With PBEsol, we obtain for TlInCdGeSe4 in I222 (remark: doubtful: the cell and its end members may not have kept one structure) an energy of mixing from Tl2CdGeSe4 and In2CdGeSe4 in the I-42m structure of 1.128 meV/atom.